Computed values

V2WMn3 (P4/mmm)
functional: r2SCAN
energy of formation: -0.05 eV/atom

MnInZrTe3 (Cmcm)
functional: r²SCAN+rVV10
energy of formation: -0.67 eV/atom

Nb4InGeC2 (P-6m2)
functional: r2SCAN
energy of formation: -0.56 eV/atom

La3Zn2Ga3 (Cmcm)
functional: r2SCAN
energy of formation: -0.62 eV/atom

H2ICl2 (C2/c)
functional: r²SCAN+rVV10
energy of formation: -0.46 eV/atom

C14H18Br4GeN2 (C2/m)
functional: r²SCAN+rVV10
energy of formation: -0.17 eV/atom

Na2CaPuO4 (P2/m)
functional: r²SCAN+U
energy of formation: -2.79 eV/atom

Mg2Ag5In5 (Pmmm)
functional: r2SCAN
energy of formation: 0.08 eV/atom

CrFeNi6 (P4/mmm)
functional: r2SCAN
energy of formation: -0.05 eV/atom

Na2InAcI6 (R3)
functional: r²SCAN+rVV10
energy of formation: -1.36 eV/atom

Rh2ZnSn4 (R-3m)
functional: r2SCAN
energy of formation: -0.32 eV/atom

PuHBr4 (P-1)
functional: r²SCAN+rVV10
energy of formation: -1.32 eV/atom